## AlB3N4 (Imm2), pressurized to 0.5 GPa
PBE+D3(BJ) results
a: 2.639 Å
lattice constant b: 12.50 Å
c: 4.705 Å
volumetric mass density: 2.471 g/cm^3
mean NN distance: 1.499 Å
shortest center-to-vertex distance in the Al coordination polyhedron: 1.660 Å

## Ga3P2As (P3m1)
HSE06 results
calculated electronic band gap: 1.97 eV

## Ta3VO10 (Pm), (001) in-plane biaxial strain of -1%
GGA-PBE results
a: 3.888 Å
lattice constant b: 3.779 Å
c: 12.94 Å
volumetric mass density: 6.585 g/cm^3
mean NN distance: 1.866 Å
shortest center-to-vertex distance in the V coordination polyhedron: 1.611 Å

## CaTl2Si2 (P4mm)
revPBE+D3(BJ) results
calculated electronic band gap: 0.00 eV

## PtMoSe3Te, sheet
HSE06@PBE results
calculated direct band gap: 0.863 eV

## nickeline (NiAs) (P63/mmc), on the lattice of MnAs
GGA-PBEsol results
mean NN distance: 2.458 Å
⟨d⟩ from the Ni site to its 8 NNs: 2.512 Å

## Ge2Ga2Te5 (Cm)
r²SCAN results
DOS within ~0.2 eV of EF: 0.260 states/eV per atom

## BaSrZr2O6 (Pmm2), (001) in-plane biaxial strain of +0.75%
r²SCAN results
effective mass of electrons: 0.54 m₀